Calculated properties

- decomposition of surface-bound CH3OH to surface-bound CH3O and H on Mo(110) with 2.7 coadsorbed CH2CHCH2 per nm², slab area 1.12 × 10⁻¹⁴ cm² per cell: optB88-vdW//rev-vdW-DF2 (remark: not checked against measurements) reaction energy with each species adsorbed separately -1.60 eV
- hydrogen-covered GaN(000-1), reaction GaCH3(g) + H* → GaH(CH3)* (insertion in a surface bond) at a surface N atom, θ_H = 0.75 ML, cell area 1.05 nm²: RPBE//r2SCAN+rVV10 (remark: not checked against measurements) activation energy from the adsorbed state 1.07 eV, apparent activation energy (TS relative to the separated reactants) 0.60 eV, energy barrier of the reverse step 1.17 eV
- Al3Sc in Pm-3m, In on Al's site, rich limits set by the pure elements or spontaneous vacancies, ignoring other compounds: optB86b-vdW on r2SCAN geometries (remark: not checked against measurements) solution energy of In under Al-rich conditions, relative to bulk In 0.49 eV, solution energy of In under Sc-rich conditions, relative to bulk In -0.15 eV
- attack by the O atom of aqueous NH2OH on HfO2 (modeled by the Hf(OH)3-OHf(OH)3 cluster) with rupture of the Hf–O bond, 1 M etchant, 3 more waters treated explicitly, bond from the metal to the incoming group forms first: LC-ωPBE-D3(BJ)/SMD//B3LYP-D4 (remark: this method missed its lab check; includes the metal's uptake of water; the metal may hold too few waters; forms with a further bridge, which can be much lower, were left out) product-complex free energy at 25 °C, referenced to the free reactants -68.9 kJ mol⁻¹
- free-standing HfO2 slab (parent phase: tetragonal P42/nmc, orientation: (001), cation layers: 6), both surfaces with 2 × (2 F in place of one O) per 25 Å² cell each, indexed to a 3.6 Å × 3.6 Å × 5.2 Å cell: r2SCAN on r2SCAN+rVV10 geometries (remark: not checked against measurements) bulk energy of the parent phase with respect to monoclinic P21/c bulk 147.5 meV per cation
- alpha-Al2O3 in R-3c, Si on Al's site next to interstitial H, in its lowest form at each charge: r2SCAN meta-GGA (remark: not checked against measurements) transition level ε(0/1-) measured from the VBM 5.52 eV, pressure derivative of the (0/-1) level position above the valence-band maximum 23 meV/GPa, pressure dependence of the (0/-1) level depth below EC, d(EC − ET)/dP 27 meV/GPa
- gaseous AsCl2(NHtBu), name: (tert-butylamino)dichloroarsine: ωB97M-V//ωB97X-D3(BJ) (remark: the ion is at best metastable) cation relaxation energy (E_relaxed − E_neutral geometry) -0.64 eV
- intermediate formed when WOCl4 undergoes gas-phase ligand exchange with AlH3 to yield WH(O)Cl3 and AlH2Cl, in the singlet state, with the new bonds and those yet to be cleaved: ωB97M-V//ωB97X-D3(BJ) (remark: not checked against measurements) H − H(separated reactants) at 298 K -95.3 kJ mol⁻¹
- aqueous [MoOF2(OH)3]²⁻, octahedral, doublet: B3LYP-D4/C-PCM with no outer waters d(O–H) of the most positively charged hydrogen 0.970 Å, vibrational zero-point energy 117.2 kJ mol⁻¹, CN(Mo) 6
- amorphous hydrogenated silicon carbide (a-SiC:H) containing 42 at.% hydrogen (Si40C44H60 model), one CO2 molecule, at rest in the lowest-energy site of one cell, centered 2.15 Å from the nearest atom of the pristine glass, shortest contact O–H 2.11 Å: r2SCAN+rVV10 (remark: the glass is a bond-switching model; for the intact gas, which may also react with the glass) maximum guest harmonic frequency in the frozen-host approximation 2400 1/cm, harmonic wavenumber ν̃ of the 2nd highest guest mode in a rigid glass matrix 1350 1/cm, 3rd highest harmonic eigenfrequency of the guest with the glass immobilised 620 1/cm, harmonic vibrational frequency of the guest's 4th highest mode with the glass atoms frozen 560 1/cm, harmonic vibrational frequency of the guest's 5th highest mode with the glass atoms frozen 180 1/cm, harmonic vibrational frequency of the guest's 6th highest mode with the glass atoms frozen 170 1/cm
- 2H-MoS2 in P63/mmc, no. 194, point defect O_{i}, μi = μi(pure element) for every species: rev-vdW-DF2 with HSE06 band edges (remark: a lower state may be missing; not checked against measurements) formation energy (EF = Eg/2) -0.20 eV, defect charge state q (EF at midgap) 0.00 e
- Ta(cyclo[CCHCHCHCH])(CO)4 adsorbed on Si-terminated TaSi2(10-12): optB88-vdW//rev-vdW-DF2 (remark: the same calculation in rev-vdW-DF2 missed its lab check; the surface itself rearranges) ΔEf [Ta(s), CH4(g), H2O(g), H2(g) reference] 11.17 eV
- CoSi in P213, no. 198, point defect P_{Si}: r2SCAN meta-GGA (remark: not checked against measurements) defect formation energy relative to the lowest-energy P site at the Co-rich limit where a native defect becomes spontaneous 0.00 eV, defect formation energy relative to the lowest-energy P site at the Si-rich limit where a native defect becomes spontaneous 0.00 eV, ΔEf relative to the most stable P site (midpoint chemical potentials) 0.00 eV
- the gas-phase dissociation AlMe(OSiMe3)⁻ → Al(OSiMe3) + CH3⁻: ωB97M-V//ωB97X-D3(BJ) (remark: not checked against measurements) D(0 K) 2.41 eV
- breaking of the Ga-As bond in a cluster model of GaAs, Ga(OH)2(H2O)-AsH2, on reaction with OH⁻ in the aqueous phase, 1 further explicit water, etchant at 1 mol/L, hydrolysis: B3LYP-D4/C-PCM (remark: this method missed its lab check; the metal has fewer neighbors than in many solids, so may react far more easily than its film; the metal may hold too few waters; with so few waters the separated reactants lie too high, so the etchant seems too reactive; ωB97M-V's barriers on metals are below measured ones) Gibbs free energy rise ΔG (25 °C, between the two barrier-defining points of ωB97M-V) 113.3 kJ mol⁻¹
- zinc-blende InP in F-43m, Ge on In's site, charge +1, no free-carrier scattering: PBEsol (partly with r2SCAN force constants) + T-matrix and Boltzmann transport (remark: the same calculation in r2SCAN missed its lab check on dopants that give free carriers; the defect's scattering is probably a little low) 300 K lattice thermal conductivity at a defect density of 1E17 cm-3 51.1 W/m·K, κph (T = 300 K, n_def = 1 × 10¹⁸ cm⁻³) 50.6 W/m·K, phonon thermal conductivity at 300 K and a defect density of 1 × 10¹⁹ cm⁻³ 46.5 W/m·K, lattice thermal conductivity at 300 K for a defect concentration of 1 × 10²⁰ cm⁻³ 30.7 W/m·K, lattice thermal conductivity at 300 K for a defect concentration of 1 × 10²¹ cm⁻³ 14.5 W/m·K